Computed values

| formula | symmetry | case | functional | remark | result |
|---|---|---|---|---|---|
| conversion of adsorbed Ir(chd) into adsorbed Ir(cyclo[CH2CHCHCHCHCH]) plus adsorbed H on iridium (100) | - | chd: 1,3-cyclohexadiene | r2SCAN+rVV10//rev-vdW-DF2 | this method puts whole depositions too far uphill | reaction energy with each species adsorbed separately -0.53 eV |
| wurtzite AlN | P63mc | Ca on Al's site next to Ti on Al's site, charge -1, spin 1/2, about Cs symmetry, nucleus: Ti with 4 N at 1.90 to 2.05 Å, part of the defect and with the most spin | r2SCAN on HSE06 geometries | - | spin density integrated over the atom's Voronoi cell 0.848 electrons |
| the first transition state in the aqueous cleavage of the Si-Ge bond of SiH(GeH3)(OH)-GeH3 (a cluster model of SiGe) by water (helped by NH3) | - | 3 further explicit waters, etchant at 1 mol/L, associative path; at this point: Si-O forms and H transfer | B3LYP-D4/C-PCM | - | Si–Ge distance to the leaving group 2.528 angstrom; magnitude of the imaginary vibrational frequency 724 cm^-1; Si···O distance for the bond being formed 1.891 angstrom; angle between the forming bond and the leaving-group bond 176 ° |
| Σ = 5 (210) symmetric tilt boundary about [001] in fcc copper decorated with substitutional gold | - | gold at an areal density of one atom per 0.14 nm² of interface, tensile loading normal to the interface at 0 K, no transverse strain allowed, 30-site bicrystal with a minimum width of 3.6 Å and interfaces 12 Å apart | DFT (PBEsol) | not checked against measurements; too small to tell from the scatter between runs | theoretical tensile strength change compared with the solute-free boundary -1.7 % |
| α-cristobalite SiO2(101) with a single-silanol surface concentration of 4.9 × 10¹⁴ cm⁻² | - | reaction O-Al(OH)(OiPr)* + H2O → O-Al(OH)2* + iPrOH (co-reactant's ligand exchange; following O-H* + AlMe2(OiPr) → O-AlMe(OiPr)* + CH4 and then O-AlMe(OiPr)* + H2O → O-Al(OH)(OiPr)* + CH4; the grafted Al is bonded to one O and one OH of the surface), slab area 1.63 nm² per cell | HSE06-D3(BJ)//r2SCAN+rVV10 with a CCSD(T) cluster correction | r2SCAN+rVV10 missed its lab check on barriers | reaction barrier with respect to the adsorbed initial state 0.42 eV; relative energy of the TS (separated reactants = 0) -0.46 eV; transition-state energy relative to the adsorbed products 0.23 eV; overall energy barrier including desorption (largest rise from any state to a subsequent one) 1.08 eV |
| restructured form of amorphous HfO2 with F | - | recoil ejection of HfF4 from the surface, E_kick = 11.81 eV away from the surface along its normal, on HfF4 as a whole incl. bridging ligands, single run, 2 Hf-O and 3 F-Hf anchoring bonds, Hf 1.90 Å below the topmost atom, 1.19 nm² cell, 0 K | r2SCAN molecular dynamics | may be off, as the trajectory didn't conserve energy well; a learned potential made the glass | perpendicular kinetic energy E_⊥ of HfF4 at 20.04 fs 9.04 eV; perpendicular kinetic energy E_⊥ of HfF4 at 38.04 fs 6.27 eV; perpendicular kinetic energy E_⊥ of HfF4 at 65.04 fs 3.71 eV; perpendicular kinetic energy E_⊥ of HfF4 at 100.95 fs 1.83 eV; perpendicular kinetic energy E_⊥ of HfF4 at 150.57 fs 0.95 eV; perpendicular kinetic energy E_⊥ of HfF4 at 220.09 fs 0.52 eV |
| amorphous oxide with a metal composition of In:Ga:Zn = 2:1:3 | - | O atom (neighbours Zn at 1.83 Å (which has 4 O), Zn at 1.87 Å (4 O), In at 2.08 Å (5 O)), sample 7, generated by quenching, no defect introduced, smeared by 1 eV, energy axis anchored to the peak position measured for ZnO | r2SCAN with half a core hole | not checked against measurements; a learned potential made the glass | absolute height of the 1st of 4 peaks in the oxygen K-edge absorption spectrum 0.82 Mb; O K-edge absorption cross section at the 2nd of 4 peaks 1.05 Mb; σ_peak (O K-edge XAS, peak 3 of 4) 0.78 Mb; O K-edge XAS peak cross-section (peak 4 of 4) 0.56 Mb |
| SiHI2 adsorbed on Si-terminated C54 TiSi2(111) with 8.8 × 10¹⁴ atoms/cm² of predeposited Si | - | cell cross-section 1.36 nm^2 | rev-vdW-DF2 | - | sum of net atomic Bader charges over the adsorbate -0.03 e; work function shift upon adsorption -0.08 eV; highest harmonic wavenumber of the adsorbate 2141 cm^-1 |
| amorphous In-Zn oxide (In:Zn = 5:1) | - | O atom (bonded to 2 In and 2 Zn; 2.82 Å from the defect) at an O vacancy (charge 0; the missing O was bonded to 3 In and 1 Zn; nearest metals In at 2.1 Å, Zn at 2.1 Å, In at 2.1 Å, In at 2.4 Å and In at 3.8 Å) | r2SCAN meta-GGA | such values missed their lab check; a learned potential made the glass; it may ionize in a larger cell | NQCC C_Q for ¹⁷O 3.80 MHz; EFG asymmetry parameter η 0.56 |
| one carbon atom introduced into the amorphous Ta50Si20N30 structure | - | averaged over structural models, ZPE neglected | RPBE on rescaled r2SCAN geometries | not checked against measurements; a cell of the glass isn't fully settled; the settled glass's own saddles weren't calculated, which makes the barrier unsure; a most stable site has a host atom moved to another place, and a lower one may have been missed; for H in metallic glasses such barriers are mostly above the measured ones; a learned potential made the glass | diffusion energy barrier 2.48 eV |
| uncovered (110) face of molybdenum | - | gain peak (mostly the C-H stretch of CH bonded to two C and Ru) in the infrared difference spectrum (after less before, reacting groups only, field normal to the surface, 20 cm-1 line width) of the step RuCp2 → Ru(C5H5)* + C5H5*, supercell cross-section 1.1 nm² | r2SCAN+rVV10 | such values missed their lab check in r2SCAN+rVV10; the product may have lower forms | harmonic frequency 3238 cm^-1 |
| bare Cu2O(111) | - | surface Cu atom (bonded to 2 H and O, and to C of the adsorbate; 0.7 Å below the adsorbate-free surface's top heavy atom) beside reacted AlEt3 (split into C4H10Al (on Cu and O) and C2H5O (with O from the slab, with no bond to the surface)), coverage 0.81 per nm² | r2SCAN+rVV10 | another termination may be more stable; the surface is metastable, as it has a lower form; other products may be lower | length of the shortest copper–hydrogen bond 1.79 angstrom; longest Cu-H bond distance 1.93 angstrom; bond length d(Cu-O) 1.86 angstrom; Cu–C bond length to the adsorbate 2.22 angstrom |
| amorphous oxide with a metal composition of In:Ga:Zn = 5:1:6 | - | O atom (bonded to 1 In and 2 Zn; 3.41 Å from the defect) at an O vacancy holding one H (charge +1; as H on metal; the missing O was bonded to 2 In and 2 Zn; nearest metals Zn at 2.0 Å, In at 2.1 Å, In at 2.1 Å, Ga at 3.7 Å and Ga at 3.7 Å) | HSE06 on r2SCAN geometries | such values missed their lab check; a learned potential made the glass; includes a lasting rearrangement of the glass | NQCC C_Q for ¹⁷O 3.25 MHz |
| hydroxylated monoclinic ZrO2(-111) surface bearing 4.5 bridging OH per nm² | - | reaction O-H* + (O)2Zr(NEtMe)2* → (O)3Zr(NEtMe)* + HNEtMe (later ligand exchange; following O-H* + Zr(NEtMe)4 → O-Zr(NEtMe)3* + HNEtMe and then O-H* + O-Zr(NEtMe)3* → (O)2Zr(NEtMe)2* + HNEtMe; the grafted Zr is bonded to four O of the surface), slab area 1.33 nm² per cell | RPBE//r2SCAN+rVV10 | r2SCAN+rVV10 missed its lab check on barriers; may be largely strain; the path ends above the lowest product, and the step's own rise may be far lower | overall energy barrier including desorption (largest rise from any state to a subsequent one) 0.88 eV |
| adsorbed Cl monomer on ML 1T-PtSe2 | - | - | transition-state theory on PBEsol with r2SCAN+rVV10's prefactor | the same calculation in r2SCAN+rVV10 missed its lab check on barriers | hopping rate per path in the easiest direction at 25 °C 1.8e+09 s⁻¹; hopping rate per path in the easiest direction at 100 °C 7.6e+09 s⁻¹; hopping rate per path in the easiest direction at 250 °C 3.9e+10 s⁻¹; hopping rate per path in the easiest direction at 400 °C 9.7e+10 s⁻¹ |
| HfZrO4 | Pc | Zn on Hf's site, polar orthorhombic phase, Hf and Zr in alternate (001) planes, charge -1, spin 1/2, about C1 symmetry, nucleus: O with 1 Hf at 2.00 Å, 1 Zr at 2.09 Å and 1 Zn at 2.16 Å, 2.68 Å from the atom with the most spin | HSE06 hybrid DFT | this charge is never the stable one | ¹⁷O A-tensor eigenvalue of smallest magnitude 0.18 MHz; ¹⁷O principal hyperfine coupling constant (middle by magnitude) 0.37 MHz; largest-magnitude principal value of the ¹⁷O hyperfine tensor -18.8 MHz; core contribution to the ¹⁷O Fermi contact term 5.10 MHz |
| a-InGaZnO4 (6.9 OH/nm²) | - | band of the Ga-O stretch of OH bonded to Ga (mixed with the bend of OH bonded to two Zn; the lower in wavenumber of 2 such; 2 modes per cell) at the reacting site before the step O-H* + MoO2Cl2 → O-MoO2Cl* + HCl, supercell cross-section 1.2 nm² | r2SCAN+rVV10 | not checked against measurements; one small patch, and a learned potential made the glass | integrated IR absorption intensity per cell, polarised along the surface normal 25 km/mol |
| 2H-molybdenum disulphide | P63/mmc, #194 | defect pair of a carbon atom occupying a sulfur lattice site and a tungsten atom occupying a molybdenum lattice site, 2H polytype, at the measured lattice, charge -1, Cs symmetry, local vibrational mode: the 3rd highest of 3 | RPBE | - | harmonic vibrational frequency 575 cm^-1 |
| single cesium adatom on suspended monolayer InSe without defects | - | - | RPBE on r2SCAN+rVV10 geometries | not checked against measurements | cross-layer diffusion barrier starting at the landing site 2.94 eV |
| As-vacancy defect near the interface of pseudomorphically strained Al0.25Ga0.75As on GaAs(001) | - | 6.4 Å deep in GaAs, measured from interface 1, 4-fold coordinated by Ga | HSE06 hybrid DFT | one site in one model; this method missed its lab check | 69Ga isotropic hyperfine interaction at the main spin-bearing atom, charge state +2 212.5 MHz |
| rutile SnO2(110) bearing terminal and bridging OH at 4.7 and 4.7 nm⁻² respectively | - | C atom (in C2H6Ga; bonded to 3 H and Ga; one of 2 alike) of the adsorbed product of the step O-H* + GaMe3 → O-GaMe2* + CH4, areal coverage of 0.78 per square nanometer | PBEsol ΔSCF on r2SCAN+rVV10 geometries | its lab check passed, but had no case like this; the product may have lower forms | E_B(C 1s) (adsorbate-free surface E_vac = 0, calibrated to one experimental line) 288.64 eV |
| P_Al at the Σ5(210)[001] STGB in NiAl (CsCl structure) | - | number of solute atoms per unit GB area = 1.36 nm⁻² | DFT (PBEsol) | not checked against measurements | most-stable-site segregation energy, bulk NiAl same-site reference, negative when bound -0.91 eV |
| uncovered (111) face of rhodium | - | band of the antisymmetric Rh-O stretch of O bonded to three Rh (2 modes per cell) at the reacting site after the step OMe* → O* + CH3* (earlier: OMe is adsorbed alone), supercell cross-section 1.0 nm² | DFT (PBEsol) | such values missed their lab check in r2SCAN+rVV10; the product may have lower forms | intensity-weighted ⟨ν̃_harm⟩ 380 cm^-1 |
| β-silicon nitride | P63/m, #176 | iridium interstitial defect, charge +1, spin 1, about S6 symmetry, nucleus: Si with 4 N at 1.72 to 1.76 Å, 3.47 Å from the atom with the most spin, mean of 6 alike | HSE06 hybrid DFT | the isotropic part lacks core polarization | isotropic ²⁹Si hyperfine parameter A_iso 1.83 MHz; axial component b of the ²⁹Si hyperfine tensor (A∥ = a + 2b) -0.30 MHz |
| 4H-silicon carbide | - | defect pair of an oxygen atom occupying a carbon lattice site and a scandium atom occupying a silicon lattice site, hexagonal C site plus cubic (k) Si site, M(q = +1) = 0 μ_B, M(q = 0) = 1 μ_B | r2SCAN + one-dimensional multiphonon theory with HSE06 coupling | such values missed their lab check badly, and real capture can be far faster | σ_p (direct multiphonon, 300 K, q = 0) 1.2e-19 cm² |
| Ru(0001), with a full layer of H in fcc hollows | - | C atom (in a molecule with no bond to the surface; bonded to 3 H and N; one of 2 alike) of intact adsorbed SiMe3(NMe2), coverage 0.99 per nm² | RPBE ΔSCF on r2SCAN+rVV10 geometries | its lab check passed, but had no case like this | C 1s binding energy (referenced to the Fermi level, calibrated to one measured line) 285.08 eV |
| w-ZnO:Ca with Ca at 25% of cation sites | - | ε = +3% (biaxial), (0001) film, Zn36Ca12O48 SQS supercell, collective wurtzite-to-wurtzite inversion via the layered-hexagonal geometry | r2SCAN+rVV10 | - | volume per cation site at the transition state 24.29 Å3; c/a ratio at the saddle point 1.341; calculated energy gap (at the transition state) 2.01 eV |
| wurtzite GaN | P63mc | F on N's site next to Ge on Ga's site, net spin 0 μB at charge +3 and 1 μB at charge +2 | HISS | one charge is never the lowest (negative U); the pair isn't bound at some charges; one vibration describes it poorly; from an extrapolated curve; such values missed their lab check | Huang–Rhys factor S for relaxation in charge state +2 from the geometry of charge state +3 59 |
| aqueous cleavage of the Si-Sb bond of Si(OH)3-SbH2 (a cluster model of antimony-doped silicon) by F⁻ | - | extra explicit waters: 3, etchant: 1 M, mechanism: associative | LC-ωPBE-D3(BJ)/SMD//B3LYP-D4 | this method missed its lab check | Gibbs free energy of activation ΔG‡ at 25 °C for the greatest climb from the reactants or any previously reached minimum 46.3 kJ mol⁻¹; log10 of the Eyring rate constant per bond (s⁻¹) at 25 °C and 1 M etchant 4.7 |
| substitutional As at the Si dangling-bond site (three N neighbours) near the interface between Si3N4 and the polar faces of Al0.25Ga0.75N | - | a-Si3N4/Al0.25Ga0.75N(000-1) N-face, interface 2, 1.0 Å into the a-Si3N4 | HSE06 hybrid DFT | one site in one model | spin-only total magnetic moment of the supercell, charge state +1 1 Bohr magnetons; As–N bond length, the shortest bond of the As atom, in charge state +1 1.823 angstrom; atomic charge of As in the intrinsic atomic orbital basis, charge state +1 1.02 e; highest Hirshfeld atomic spin density, on N, q = +1 0.67 Bohr magnetons |
| vacant N site near the interface of Si3N4 on both polar faces of GaN | - | 1.8 Å inside the a-Si3N4 layer, measured from interface 2 with the N-face (000-1) of GaN, site bonded to 3 Si atoms | TASK | one site in one model; a metastable level in HSE06; the same calculation in HSE06 missed its lab check | thermodynamic charge transition level ε(+1/0) referenced to the GaN valence band maximum 2.83 eV; thermodynamic charge transition level ε(0/-1) referenced to the GaN valence band maximum 1.40 eV |
| interstitial H near the interface of amorphous La2O3 on amorphous HfO2 | - | 6.3 Å into the amorphous La2O3 from interface 2, bonded to 1 O at charge +1, bonded to 4 La at charge -1, Fermi level at the VBM of amorphous La2O3, against H2 molecules | HSE06 hybrid DFT | one site in one model; the H stays a proton, with its electrons on the stack's own atoms; not checked against measurements | formation energy (q = 0) 0.79 eV |